Compound & Space group & System & Functional & Remark & Result \\
\hline
SnHfTe4 & P3m1 & Bi_Te (site 3 of 4), on 1 of 16 sublattice sites & TM & doubtful: it includes the strain energy of another functional's geometry & substitution energy 1.7 eV \\
pyrite IrO2 & - & Cd_Ir, with 25% cadmium & WC & - & density of states within about 0.4 eV of the Fermi level 0.577 states/eV per atom \\
Hf4Ta2Al3C3 & C2/c & neutral Al-on-Ta antisite, 24-atom cell & DFT-r2SCAN & - & mean outward shift of the defect site's first shell of neighbours 0.010 Å; largest shift of a host atom 0.036 Å \\
VTi2C (11-20) & P63/mmc & film thickness 4.4 Å & DFT-r2SCAN & - & work function 3.5 eV \\
grattarolaite (Fe3PO7) & R3m & neutral P-on-Fe antisite, 33-atom cell, from the pure elements & DFT-PBEsol & not the ground state & formation energy -3.4 eV \\
Pb2SrF6 (001) & Immm & film thickness 18.6 Å & sX-LDA & - & ionization energy 7.4 eV \\
ordered Cs0.5K0.5CdSb & P-3m1 & neutral V_Sb, 24-atom host supercell, chemical potentials taken from the elemental phases & DFT-HSE06 & doubtful: it includes the strain energy of another functional's geometry & formation energy 2.5 eV \\
LaZnGe2 & Cmcm & - & DFT-HSE06 & - & density of states within about 0.2 eV of the Fermi level 0.277 states/eV per atom \\
Nb2AsP & C2 & Zr substituting for Nb (site 3 of 5), 1 in 16 & DFT-r2SCAN & doubtful & substitution energy -0.3 eV \\
MnSe (10-10) & P63mc & film thickness 10.8 Å & PBEsol+DMFT & not the ground state & largest lasting moment of a d shell in the paramagnet 4.833 μB; largest instantaneous moment of a d shell 4.850 μB \\
AlCuAu2Te4 & I-42m & Sn_Cu, on 1 of 4 sublattice sites & PET-MAD-S 1.6 (machine-learned potential) & - & substitution energy -0.2 eV \\
Ag2CuLiCl4 & I-42m & - & PET-OMAD-S (machine-learned potential) & - & formation energy -0.8 eV/atom \\